Relaxed structures from a DFT study of these cases:
- a 2-atom Ta cluster on bare ZrN(100)
- a single Ta adatom on bare ZrN(100)
- a 3-atom Ta cluster on bare ZrN(100)
- a 4-atom Ta cluster on bare ZrN(100)
- a 5-atom Ta cluster on bare ZrN(100)
- a 6-atom Ta cluster on bare ZrN(100)

They can include metastable forms and reference structures, such as a clean host or a free molecule. Learned potentials proposed many of the starting structures, and made any amorphous part.

A slab (N52Ta5Zr52, net moment 3.4 μB), relaxed in r2SCAN+rVV10 with the first 52 atoms held:
109
Lattice="11.6696 0 0 0 11.6696 0 0 0 25.4" pbc="T T F"
N 0 0 2
Zr 2.244 0.449 2
N 4.488 0.898 2
Zr 6.732 1.346 2
N 8.977 1.795 2
Zr 11.221 2.244 2
N 1.795 2.693 2
Zr 4.04 3.142 2
N 6.284 3.591 2
Zr 8.528 4.04 2
N 10.772 4.488 2
Zr 1.346 4.937 2
N 3.591 5.386 2
Zr 5.835 5.835 2
N 8.079 6.284 2
Zr 10.323 6.732 2
N 0.898 7.181 2
Zr 3.142 7.63 2
N 5.386 8.079 2
Zr 7.63 8.528 2
N 9.874 8.977 2
Zr 0.449 9.425 2
N 2.693 9.874 2
Zr 4.937 10.323 2
N 7.181 10.772 2
Zr 9.425 11.221 2
Zr 0 0 4.289
N 2.244 0.449 4.289
Zr 4.488 0.898 4.289
N 6.732 1.346 4.289
Zr 8.977 1.795 4.289
N 11.221 2.244 4.289
Zr 1.795 2.693 4.289
N 4.04 3.142 4.289
Zr 6.284 3.591 4.289
N 8.528 4.04 4.289
Zr 10.772 4.488 4.289
N 1.346 4.937 4.289
Zr 3.591 5.386 4.289
N 5.835 5.835 4.289
Zr 8.079 6.284 4.289
N 10.323 6.732 4.289
Zr 0.898 7.181 4.289
N 3.142 7.63 4.289
Zr 5.386 8.079 4.289
N 7.63 8.528 4.289
Zr 9.874 8.977 4.289
N 0.449 9.425 4.289
Zr 2.693 9.874 4.289
N 4.937 10.323 4.289
Zr 7.181 10.772 4.289
N 9.425 11.221 4.289
Zr 2.248 0.442 6.546
N 5.389 8.082 6.497
N 4.492 0.91 6.645
Zr 6.738 1.349 6.573
N 8.978 1.793 6.615
Zr 11.22 2.218 6.566
N 1.794 2.692 6.612
Zr 4.046 3.158 6.583
N 6.282 3.595 6.644
Zr 8.51 4.053 6.564
N 10.768 4.481 6.616
Zr 1.354 4.947 6.557
N 3.587 5.384 6.628
Zr 5.825 5.839 6.64
N 8.076 6.282 6.64
Zr 10.316 6.747 6.563
N 0.885 7.173 6.604
Zr 3.117 7.628 6.597
Zr 7.665 8.537 6.625
N 2.691 9.886 6.58
Zr 4.942 10.333 6.627
N 7.191 10.781 6.637
Zr 9.434 11.2 6.569
N 9.883 8.972 6.659
Zr 0.446 9.418 6.687
N 0.007 11.663 6.65
Zr 5.375 8.093 8.727
N 2.263 0.521 8.812
Zr 4.497 0.981 8.848
Zr 8.989 1.822 8.776
Zr 1.785 2.681 8.775
Zr 6.301 3.56 8.846
Zr 10.768 4.432 8.766
N 10.305 6.653 8.813
N 3.123 7.638 8.755
N 7.651 8.536 8.813
N 9.431 11.254 8.839
Zr 11.668 0.04 8.889
N 6.759 1.371 8.914
N 11.226 2.23 8.935
N 4.026 3.137 8.936
N 8.542 4.029 8.905
N 1.319 4.894 8.868
Zr 3.546 5.306 8.9
N 5.803 5.852 8.922
Zr 8.119 6.228 8.916
Zr 0.833 7.085 8.893
N 0.487 9.404 8.863
Zr 2.704 10.011 8.886
N 4.96 10.358 8.892
Zr 7.224 10.848 8.91
Zr 9.908 8.976 8.994
Ta 3.168 7.823 10.779
Ta 7.397 8.496 10.843
Ta 0.744 9.233 10.826
Ta 5.678 6.544 10.942
Ta 5.046 9.723 10.925

A slab (N52Ta5Zr52, net moment 2.6 μB), relaxed in r2SCAN+rVV10 with the first 52 atoms held:
109
Lattice="11.6696 0 0 0 11.6696 0 0 0 25.4" pbc="T T F"
N 0 0 2
Zr 2.244 0.449 2
N 4.488 0.898 2
Zr 6.732 1.346 2
N 8.977 1.795 2
Zr 11.221 2.244 2
N 1.795 2.693 2
Zr 4.04 3.142 2
N 6.284 3.591 2
Zr 8.528 4.04 2
N 10.772 4.488 2
Zr 1.346 4.937 2
N 3.591 5.386 2
Zr 5.835 5.835 2
N 8.079 6.284 2
Zr 10.323 6.732 2
N 0.898 7.181 2
Zr 3.142 7.63 2
N 5.386 8.079 2
Zr 7.63 8.528 2
N 9.874 8.977 2
Zr 0.449 9.425 2
N 2.693 9.874 2
Zr 4.937 10.323 2
N 7.181 10.772 2
Zr 9.425 11.221 2
Zr 0 0 4.289
N 2.244 0.449 4.289
Zr 4.488 0.898 4.289
N 6.732 1.346 4.289
Zr 8.977 1.795 4.289
N 11.221 2.244 4.289
Zr 1.795 2.693 4.289
N 4.04 3.142 4.289
Zr 6.284 3.591 4.289
N 8.528 4.04 4.289
Zr 10.772 4.488 4.289
N 1.346 4.937 4.289
Zr 3.591 5.386 4.289
N 5.835 5.835 4.289
Zr 8.079 6.284 4.289
N 10.323 6.732 4.289
Zr 0.898 7.181 4.289
N 3.142 7.63 4.289
Zr 5.386 8.079 4.289
N 7.63 8.528 4.289
Zr 9.874 8.977 4.289
N 0.449 9.425 4.289
Zr 2.693 9.874 4.289
N 4.937 10.323 4.289
Zr 7.181 10.772 4.289
N 9.425 11.221 4.289
N 6.284 3.591 6.492
N 0.005 0.002 6.608
Zr 2.255 0.457 6.563
N 4.488 0.896 6.626
Zr 6.73 1.353 6.633
N 8.979 1.801 6.625
Zr 11.221 2.25 6.577
N 1.791 2.691 6.645
Zr 4.019 3.138 6.625
Zr 8.549 4.043 6.625
N 10.776 4.49 6.644
Zr 1.346 4.931 6.577
N 3.588 5.38 6.625
Zr 5.838 5.829 6.633
N 8.079 6.285 6.625
Zr 10.312 6.724 6.563
N 0.893 7.179 6.608
Zr 3.152 7.612 6.571
N 5.388 8.079 6.631
Zr 7.629 8.521 6.58
N 9.874 8.98 6.605
Zr 0.449 9.425 6.559
N 2.693 9.87 6.605
Zr 4.938 10.331 6.58
N 7.179 10.772 6.631
Zr 9.416 11.239 6.571
Zr 6.284 3.591 8.728
N 4.006 3.133 8.847
N 8.561 4.048 8.846
Zr 0.876 7.215 8.772
Zr 5.369 8.117 8.822
Zr 9.894 9.01 8.772
Zr 2.673 9.841 8.772
Zr 7.198 10.734 8.822
Zr 0.022 11.636 8.772
N 2.221 0.411 8.865
Zr 4.426 0.798 8.891
N 6.736 1.331 8.895
Zr 9.072 1.733 8.89
N 11.252 2.219 8.888
Zr 1.753 2.666 8.867
Zr 10.815 4.516 8.867
N 1.315 4.963 8.888
Zr 3.496 5.448 8.89
N 5.832 5.851 8.895
Zr 8.141 6.383 8.891
N 10.347 6.771 8.865
N 3.123 7.64 8.911
N 7.644 8.55 8.916
N 0.449 9.425 8.917
N 4.923 10.3 8.915
N 9.444 11.21 8.91
Ta 6.607 1.979 10.943
Ta 4.271 3.186 10.894
Ta 8.298 3.997 10.893
Ta 5.961 5.204 10.943
Ta 6.283 3.592 12.982

A slab (N52Ta5Zr52, net moment 2.5 μB), relaxed in RPBE with the first 52 atoms held:
109
Lattice="11.6696 0 0 0 11.6696 0 0 0 25.4" pbc="T T F"
N 0 0 2
Zr 2.244 0.449 2
N 4.488 0.898 2
Zr 6.732 1.346 2
N 8.977 1.795 2
Zr 11.221 2.244 2
N 1.795 2.693 2
Zr 4.04 3.142 2
N 6.284 3.591 2
Zr 8.528 4.04 2
N 10.772 4.488 2
Zr 1.346 4.937 2
N 3.591 5.386 2
Zr 5.835 5.835 2
N 8.079 6.284 2
Zr 10.323 6.732 2
N 0.898 7.181 2
Zr 3.142 7.63 2
N 5.386 8.079 2
Zr 7.63 8.528 2
N 9.874 8.977 2
Zr 0.449 9.425 2
N 2.693 9.874 2
Zr 4.937 10.323 2
N 7.181 10.772 2
Zr 9.425 11.221 2
Zr 0 0 4.289
N 2.244 0.449 4.289
Zr 4.488 0.898 4.289
N 6.732 1.346 4.289
Zr 8.977 1.795 4.289
N 11.221 2.244 4.289
Zr 1.795 2.693 4.289
N 4.04 3.142 4.289
Zr 6.284 3.591 4.289
N 8.528 4.04 4.289
Zr 10.772 4.488 4.289
N 1.346 4.937 4.289
Zr 3.591 5.386 4.289
N 5.835 5.835 4.289
Zr 8.079 6.284 4.289
N 10.323 6.732 4.289
Zr 0.898 7.181 4.289
N 3.142 7.63 4.289
Zr 5.386 8.079 4.289
N 7.63 8.528 4.289
Zr 9.874 8.977 4.289
N 0.449 9.425 4.289
Zr 2.693 9.874 4.289
N 4.937 10.323 4.289
Zr 7.181 10.772 4.289
N 9.425 11.221 4.289
N 5.388 8.081 6.536
Zr 2.249 0.442 6.585
Zr 6.74 1.348 6.612
N 8.979 1.791 6.634
Zr 11.22 2.221 6.602
N 1.794 2.691 6.632
Zr 4.045 3.158 6.621
Zr 8.514 4.05 6.605
N 10.768 4.482 6.635
Zr 1.352 4.944 6.594
Zr 10.315 6.743 6.598
N 0.886 7.175 6.636
Zr 3.118 7.631 6.637
N 2.69 9.885 6.619
Zr 9.431 11.204 6.607
N 4.492 0.907 6.662
N 6.281 3.597 6.662
N 3.588 5.387 6.659
Zr 5.825 5.843 6.679
N 8.076 6.282 6.675
Zr 7.665 8.536 6.662
N 9.884 8.972 6.69
Zr 0.446 9.418 6.731
Zr 4.942 10.327 6.668
N 7.19 10.78 6.671
N 0.007 11.663 6.677
Zr 8.988 1.821 8.826
Zr 1.787 2.681 8.822
Zr 10.769 4.431 8.814
N 3.123 7.638 8.825
Zr 5.381 8.09 8.786
Zr -0.001 0.048 8.932
N 2.267 0.517 8.902
Zr 4.496 0.982 8.875
Zr 6.301 3.558 8.879
N 1.318 4.894 8.947
Zr 3.545 5.304 8.949
N 10.306 6.654 8.89
Zr 0.826 7.08 8.944
N 7.652 8.534 8.892
N 0.487 9.405 8.934
Zr 2.708 10 8.941
N 9.435 11.255 8.921
N 6.757 1.371 9
N 11.227 2.232 9.012
N 4.03 3.14 9.018
N 8.537 4.028 8.995
N 5.801 5.843 9.018
Zr 8.125 6.222 8.966
Zr 9.906 8.987 9.028
N 4.955 10.36 9.003
Zr 7.224 10.854 8.963
Ta 3.151 7.801 10.877
Ta 7.428 8.49 10.946
Ta 0.722 9.229 10.921
Ta 5.662 6.588 11.085
Ta 5.06 9.668 11.068

A slab (N52Ta5Zr52, net moment 1.2 μB), relaxed in PBEsol with the first 52 atoms held:
109
Lattice="11.6696 0 0 0 11.6696 0 0 0 25.4" pbc="T T F"
N 0 0 2
Zr 2.244 0.449 2
N 4.488 0.898 2
Zr 6.732 1.346 2
N 8.977 1.795 2
Zr 11.221 2.244 2
N 1.795 2.693 2
Zr 4.04 3.142 2
N 6.284 3.591 2
Zr 8.528 4.04 2
N 10.772 4.488 2
Zr 1.346 4.937 2
N 3.591 5.386 2
Zr 5.835 5.835 2
N 8.079 6.284 2
Zr 10.323 6.732 2
N 0.898 7.181 2
Zr 3.142 7.63 2
N 5.386 8.079 2
Zr 7.63 8.528 2
N 9.874 8.977 2
Zr 0.449 9.425 2
N 2.693 9.874 2
Zr 4.937 10.323 2
N 7.181 10.772 2
Zr 9.425 11.221 2
Zr 0 0 4.289
N 2.244 0.449 4.289
Zr 4.488 0.898 4.289
N 6.732 1.346 4.289
Zr 8.977 1.795 4.289
N 11.221 2.244 4.289
Zr 1.795 2.693 4.289
N 4.04 3.142 4.289
Zr 6.284 3.591 4.289
N 8.528 4.04 4.289
Zr 10.772 4.488 4.289
N 1.346 4.937 4.289
Zr 3.591 5.386 4.289
N 5.835 5.835 4.289
Zr 8.079 6.284 4.289
N 10.323 6.732 4.289
Zr 0.898 7.181 4.289
N 3.142 7.63 4.289
Zr 5.386 8.079 4.289
N 7.63 8.528 4.289
Zr 9.874 8.977 4.289
N 0.449 9.425 4.289
Zr 2.693 9.874 4.289
N 4.937 10.323 4.289
Zr 7.181 10.772 4.289
N 9.425 11.221 4.289
Zr 2.25 0.44 6.531
Zr 11.22 2.22 6.543
Zr 8.512 4.052 6.546
Zr 1.351 4.947 6.538
Zr 10.315 6.744 6.543
N 5.388 8.081 6.468
Zr 9.433 11.204 6.549
N 4.494 0.911 6.598
Zr 6.741 1.347 6.551
N 8.98 1.795 6.579
N 1.791 2.691 6.575
Zr 4.043 3.159 6.559
N 6.282 3.593 6.603
N 10.767 4.478 6.581
N 3.585 5.384 6.597
Zr 5.824 5.843 6.616
N 8.077 6.28 6.61
N 0.884 7.173 6.575
Zr 3.117 7.631 6.567
Zr 7.667 8.536 6.594
N 9.885 8.973 6.628
N 2.69 9.886 6.555
Zr 4.942 10.329 6.603
N 7.192 10.782 6.608
N 0.008 11.666 6.612
Zr 0.447 9.417 6.652
Zr 8.987 1.817 8.727
Zr 1.789 2.679 8.723
Zr 10.768 4.436 8.718
N 3.124 7.64 8.722
Zr 5.378 8.095 8.66
Zr 0.001 0.048 8.81
N 2.269 0.521 8.808
Zr 4.494 0.984 8.763
Zr 6.301 3.556 8.773
N 1.318 4.891 8.837
Zr 3.54 5.3 8.826
Zr 8.128 6.223 8.845
N 10.305 6.649 8.798
Zr 0.825 7.076 8.827
N 7.65 8.534 8.79
N 0.496 9.402 8.833
Zr 2.714 10.005 8.817
Zr 7.225 10.855 8.842
N 9.436 11.255 8.826
N 6.756 1.373 8.881
N 11.227 2.23 8.881
N 4.032 3.14 8.898
N 8.537 4.026 8.875
N 5.795 5.853 8.915
Zr 9.903 8.988 8.885
N 4.957 10.357 8.899
Ta 3.158 7.813 10.72
Ta 7.395 8.475 10.79
Ta 0.764 9.214 10.77
Ta 5.649 6.594 10.908
Ta 5.058 9.647 10.902

A slab (N52Ta5Zr52, net moment 2.3 μB), relaxed in RPBE with the first 52 atoms held:
109
Lattice="11.6696 0 0 0 11.6696 0 0 0 25.4" pbc="T T F"
N 0 0 2
Zr 2.244 0.449 2
N 4.488 0.898 2
Zr 6.732 1.346 2
N 8.977 1.795 2
Zr 11.221 2.244 2
N 1.795 2.693 2
Zr 4.04 3.142 2
N 6.284 3.591 2
Zr 8.528 4.04 2
N 10.772 4.488 2
Zr 1.346 4.937 2
N 3.591 5.386 2
Zr 5.835 5.835 2
N 8.079 6.284 2
Zr 10.323 6.732 2
N 0.898 7.181 2
Zr 3.142 7.63 2
N 5.386 8.079 2
Zr 7.63 8.528 2
N 9.874 8.977 2
Zr 0.449 9.425 2
N 2.693 9.874 2
Zr 4.937 10.323 2
N 7.181 10.772 2
Zr 9.425 11.221 2
Zr 0 0 4.289
N 2.244 0.449 4.289
Zr 4.488 0.898 4.289
N 6.732 1.346 4.289
Zr 8.977 1.795 4.289
N 11.221 2.244 4.289
Zr 1.795 2.693 4.289
N 4.04 3.142 4.289
Zr 6.284 3.591 4.289
N 8.528 4.04 4.289
Zr 10.772 4.488 4.289
N 1.346 4.937 4.289
Zr 3.591 5.386 4.289
N 5.835 5.835 4.289
Zr 8.079 6.284 4.289
N 10.323 6.732 4.289
Zr 0.898 7.181 4.289
N 3.142 7.63 4.289
Zr 5.386 8.079 4.289
N 7.63 8.528 4.289
Zr 9.874 8.977 4.289
N 0.449 9.425 4.289
Zr 2.693 9.874 4.289
N 4.937 10.323 4.289
Zr 7.181 10.772 4.289
N 9.425 11.221 4.289
N 6.284 3.591 6.535
N 0.004 0.001 6.631
Zr 2.255 0.453 6.602
Zr 11.218 2.247 6.615
Zr 1.349 4.934 6.615
Zr 10.312 6.728 6.602
N 0.894 7.18 6.631
Zr 3.152 7.615 6.61
Zr 7.628 8.521 6.62
N 9.873 8.981 6.63
Zr 0.449 9.425 6.594
N 2.694 9.87 6.63
Zr 4.939 10.33 6.62
Zr 9.416 11.236 6.61
N 4.489 0.897 6.656
Zr 6.729 1.355 6.677
N 8.977 1.801 6.656
N 1.792 2.691 6.666
Zr 4.024 3.139 6.672
Zr 8.544 4.042 6.673
N 10.775 4.491 6.666
N 3.59 5.381 6.656
Zr 5.838 5.827 6.677
N 8.079 6.284 6.656
N 5.389 8.078 6.659
N 7.179 10.773 6.659
Zr 6.284 3.591 8.801
Zr 0.877 7.214 8.822
Zr 9.894 9.008 8.824
Zr 2.674 9.843 8.824
Zr 0.021 11.637 8.822
Zr 4.425 0.797 8.943
Zr 9.072 1.731 8.942
Zr 1.744 2.664 8.9
N 4.001 3.132 8.935
N 8.566 4.049 8.936
Zr 10.824 4.518 8.9
Zr 3.495 5.45 8.941
Zr 8.143 6.384 8.943
Zr 5.37 8.119 8.875
Zr 7.198 10.732 8.875
N 2.218 0.41 8.951
N 6.735 1.33 8.979
N 11.249 2.218 8.974
N 1.318 4.963 8.973
N 5.832 5.851 8.979
N 10.349 6.771 8.952
N 3.123 7.643 8.992
N 7.645 8.55 8.999
N 0.449 9.426 8.991
N 4.922 10.301 8.999
N 9.444 11.208 8.992
Ta 4.262 3.184 11.005
Ta 8.304 3.997 11.006
Ta 6.608 1.968 11.054
Ta 5.958 5.214 11.053
Ta 6.283 3.591 13.128

A slab (N52Ta5Zr52, net moment 1.9 μB), relaxed in PBEsol with the first 52 atoms held:
109
Lattice="11.6696 0 0 0 11.6696 0 0 0 25.4" pbc="T T F"
N 0 0 2
Zr 2.244 0.449 2
N 4.488 0.898 2
Zr 6.732 1.346 2
N 8.977 1.795 2
Zr 11.221 2.244 2
N 1.795 2.693 2
Zr 4.04 3.142 2
N 6.284 3.591 2
Zr 8.528 4.04 2
N 10.772 4.488 2
Zr 1.346 4.937 2
N 3.591 5.386 2
Zr 5.835 5.835 2
N 8.079 6.284 2
Zr 10.323 6.732 2
N 0.898 7.181 2
Zr 3.142 7.63 2
N 5.386 8.079 2
Zr 7.63 8.528 2
N 9.874 8.977 2
Zr 0.449 9.425 2
N 2.693 9.874 2
Zr 4.937 10.323 2
N 7.181 10.772 2
Zr 9.425 11.221 2
Zr 0 0 4.289
N 2.244 0.449 4.289
Zr 4.488 0.898 4.289
N 6.732 1.346 4.289
Zr 8.977 1.795 4.289
N 11.221 2.244 4.289
Zr 1.795 2.693 4.289
N 4.04 3.142 4.289
Zr 6.284 3.591 4.289
N 8.528 4.04 4.289
Zr 10.772 4.488 4.289
N 1.346 4.937 4.289
Zr 3.591 5.386 4.289
N 5.835 5.835 4.289
Zr 8.079 6.284 4.289
N 10.323 6.732 4.289
Zr 0.898 7.181 4.289
N 3.142 7.63 4.289
Zr 5.386 8.079 4.289
N 7.63 8.528 4.289
Zr 9.874 8.977 4.289
N 0.449 9.425 4.289
Zr 2.693 9.874 4.289
N 4.937 10.323 4.289
Zr 7.181 10.772 4.289
N 9.425 11.221 4.289
Zr 2.255 0.455 6.544
N 6.284 3.591 6.468
Zr 10.312 6.727 6.544
Zr 3.153 7.615 6.55
Zr 0.449 9.425 6.536
Zr 9.414 11.236 6.55
N 4.487 0.896 6.594
Zr 6.73 1.353 6.606
N 8.978 1.799 6.594
Zr 11.216 2.246 6.554
N 1.789 2.691 6.6
Zr 4.023 3.138 6.6
Zr 8.545 4.043 6.6
N 10.778 4.49 6.6
Zr 1.351 4.936 6.554
N 3.589 5.382 6.594
Zr 5.837 5.829 6.606
N 8.081 6.286 6.594
N 0.894 7.183 6.576
N 5.388 8.081 6.599
Zr 7.628 8.519 6.557
N 9.874 8.982 6.576
N 2.693 9.869 6.576
Zr 4.939 10.332 6.557
N 7.179 10.77 6.599
N 0.003 11.667 6.576
Zr 6.284 3.591 8.677
Zr 0.877 7.209 8.724
Zr 9.892 9.007 8.725
Zr 2.675 9.844 8.725
Zr 0.021 11.642 8.724
N 2.217 0.411 8.845
Zr 4.423 0.797 8.824
Zr 9.073 1.731 8.824
Zr 1.739 2.665 8.78
N 4.003 3.133 8.829
N 8.565 4.048 8.83
Zr 10.828 4.517 8.78
Zr 3.494 5.451 8.824
Zr 8.144 6.384 8.824
N 10.35 6.771 8.845
Zr 5.37 8.12 8.768
Zr 7.197 10.731 8.768
N 6.733 1.336 8.87
N 11.249 2.219 8.862
N 1.318 4.963 8.862
N 5.834 5.845 8.87
N 3.123 7.644 8.874
N 7.645 8.551 8.879
N 0.449 9.425 8.867
N 4.922 10.3 8.879
N 9.444 11.207 8.874
Ta 6.606 1.98 10.882
Ta 4.287 3.191 10.85
Ta 8.279 3.991 10.851
Ta 5.962 5.201 10.882
Ta 6.284 3.59 12.916

A slab (N52Ta6Zr52), relaxed in r2SCAN+rVV10 with the first 52 atoms held:
110
Lattice="11.6696 0 0 0 11.6696 0 0 0 25.4" pbc="T T F"
N 0 0 2
Zr 2.244 0.449 2
N 4.488 0.898 2
Zr 6.732 1.346 2
N 8.977 1.795 2
Zr 11.221 2.244 2
N 1.795 2.693 2
Zr 4.04 3.142 2
N 6.284 3.591 2
Zr 8.528 4.04 2
N 10.772 4.488 2
Zr 1.346 4.937 2
N 3.591 5.386 2
Zr 5.835 5.835 2
N 8.079 6.284 2
Zr 10.323 6.732 2
N 0.898 7.181 2
Zr 3.142 7.63 2
N 5.386 8.079 2
Zr 7.63 8.528 2
N 9.874 8.977 2
Zr 0.449 9.425 2
N 2.693 9.874 2
Zr 4.937 10.323 2
N 7.181 10.772 2
Zr 9.425 11.221 2
Zr 0 0 4.289
N 2.244 0.449 4.289
Zr 4.488 0.898 4.289
N 6.732 1.346 4.289
Zr 8.977 1.795 4.289
N 11.221 2.244 4.289
Zr 1.795 2.693 4.289
N 4.04 3.142 4.289
Zr 6.284 3.591 4.289
N 8.528 4.04 4.289
Zr 10.772 4.488 4.289
N 1.346 4.937 4.289
Zr 3.591 5.386 4.289
N 5.835 5.835 4.289
Zr 8.079 6.284 4.289
N 10.323 6.732 4.289
Zr 0.898 7.181 4.289
N 3.142 7.63 4.289
Zr 5.386 8.079 4.289
N 7.63 8.528 4.289
Zr 9.874 8.977 4.289
N 0.449 9.425 4.289
Zr 2.693 9.874 4.289
N 4.937 10.323 4.289
Zr 7.181 10.772 4.289
N 9.425 11.221 4.289
N 8.08 6.279 6.491
N 9.873 8.981 6.491
Zr 2.224 0.438 6.569
N 4.482 0.899 6.61
Zr 6.733 1.362 6.559
Zr 11.22 2.229 6.56
N 1.801 2.692 6.61
Zr 4.06 3.153 6.569
N 6.288 3.597 6.643
Zr 8.534 4.007 6.627
N 10.787 4.473 6.613
Zr 1.362 4.941 6.574
N 3.601 5.39 6.64
Zr 10.344 6.71 6.58
N 0.907 7.179 6.638
Zr 3.142 7.63 6.592
N 5.377 8.081 6.638
Zr 7.609 8.55 6.58
N 2.683 9.87 6.64
Zr 4.921 10.319 6.574
N 7.166 10.787 6.613
Zr 9.419 11.254 6.628
N 11.665 11.663 6.643
N 8.977 1.795 6.652
Zr 5.839 5.841 6.65
Zr 0.445 9.418 6.65
Zr 8.103 6.307 8.719
Zr 9.85 8.954 8.719
Zr 4.445 0.905 8.769
N 6.681 1.349 8.831
N 11.272 2.241 8.831
Zr 1.839 2.685 8.769
N 8.557 4.048 8.817
Zr 3.578 5.367 8.829
N 10.345 6.694 8.764
N 7.608 8.567 8.764
Zr 2.705 9.893 8.829
N 9.396 11.213 8.817
Zr 0.034 0.04 8.926
N 2.242 0.459 8.908
Zr 8.977 1.796 8.934
N 4.042 3.131 8.909
Zr 6.25 3.551 8.926
Zr 10.869 4.435 8.875
N 1.393 4.913 8.895
Zr 0.96 7.138 8.906
N 3.142 7.63 8.931
Zr 5.324 8.122 8.906
N 4.891 10.347 8.895
Zr 7.084 10.825 8.875
N 5.857 5.865 8.96
N 0.427 9.395 8.96
Ta 8.543 4.301 10.836
Ta 9.964 6.75 10.815
Ta 7.989 8.51 10.815
Ta 9.41 10.96 10.836
Ta 6.638 6.024 10.967
Ta 11.315 9.236 10.967

A slab (N52Ta6Zr52), relaxed in r2SCAN+rVV10 with the first 52 atoms held:
110
Lattice="11.6696 0 0 0 11.6696 0 0 0 25.4" pbc="T T F"
N 0 0 2
Zr 2.244 0.449 2
N 4.488 0.898 2
Zr 6.732 1.346 2
N 8.977 1.795 2
Zr 11.221 2.244 2
N 1.795 2.693 2
Zr 4.04 3.142 2
N 6.284 3.591 2
Zr 8.528 4.04 2
N 10.772 4.488 2
Zr 1.346 4.937 2
N 3.591 5.386 2
Zr 5.835 5.835 2
N 8.079 6.284 2
Zr 10.323 6.732 2
N 0.898 7.181 2
Zr 3.142 7.63 2
N 5.386 8.079 2
Zr 7.63 8.528 2
N 9.874 8.977 2
Zr 0.449 9.425 2
N 2.693 9.874 2
Zr 4.937 10.323 2
N 7.181 10.772 2
Zr 9.425 11.221 2
Zr 0 0 4.289
N 2.244 0.449 4.289
Zr 4.488 0.898 4.289
N 6.732 1.346 4.289
Zr 8.977 1.795 4.289
N 11.221 2.244 4.289
Zr 1.795 2.693 4.289
N 4.04 3.142 4.289
Zr 6.284 3.591 4.289
N 8.528 4.04 4.289
Zr 10.772 4.488 4.289
N 1.346 4.937 4.289
Zr 3.591 5.386 4.289
N 5.835 5.835 4.289
Zr 8.079 6.284 4.289
N 10.323 6.732 4.289
Zr 0.898 7.181 4.289
N 3.142 7.63 4.289
Zr 5.386 8.079 4.289
N 7.63 8.528 4.289
Zr 9.874 8.977 4.289
N 0.449 9.425 4.289
Zr 2.693 9.874 4.289
N 4.937 10.323 4.289
Zr 7.181 10.772 4.289
N 9.425 11.221 4.289
N 2.699 9.88 6.49
N 11.663 11.664 6.49
Zr 2.254 0.478 6.578
N 4.498 0.909 6.646
Zr 6.742 1.335 6.586
N 8.973 1.786 6.646
Zr 11.21 2.259 6.615
N 1.796 2.706 6.617
Zr 4.039 3.155 6.575
N 6.285 3.592 6.618
Zr 8.53 4.023 6.56
N 10.773 4.486 6.637
Zr 1.347 4.937 6.555
N 3.59 5.389 6.637
Zr 5.832 5.851 6.56
N 8.078 6.282 6.618
Zr 10.323 6.719 6.576
N 0.897 7.168 6.617
Zr 3.153 7.615 6.615
N 5.39 8.088 6.647
Zr 7.621 8.539 6.586
N 9.864 8.966 6.646
Zr 0.439 9.397 6.578
Zr 4.945 10.327 6.663
N 7.181 10.772 6.695
Zr 9.417 11.216 6.664
Zr 2.672 9.899 8.719
Zr 0.021 11.645 8.72
N 2.242 0.492 8.764
N 11.238 2.243 8.815
Zr 6.288 3.614 8.777
Zr 10.738 4.504 8.844
N 1.346 4.937 8.839
Zr 3.624 5.37 8.844
Zr 8.075 6.261 8.777
N 3.125 7.631 8.815
N 0.451 9.383 8.765
Zr 4.519 0.981 8.914
N 6.724 1.374 8.907
Zr 8.93 1.83 8.931
Zr 1.835 2.768 8.877
N 4.063 3.179 8.904
N 8.499 4.046 8.872
N 5.863 5.828 8.872
N 10.299 6.696 8.904
Zr 0.858 7.106 8.877
Zr 5.432 8.044 8.931
N 7.638 8.5 8.908
Zr 9.843 8.893 8.914
Zr 7.181 10.772 8.904
N 4.92 10.348 8.966
N 9.443 11.196 8.965
Ta 1.906 0.296 10.817
Ta 11.327 1.979 10.838
Ta 3.035 7.894 10.838
Ta 0.788 9.579 10.817
Ta 4.143 10.201 10.97
Ta 10.216 11.343 10.968
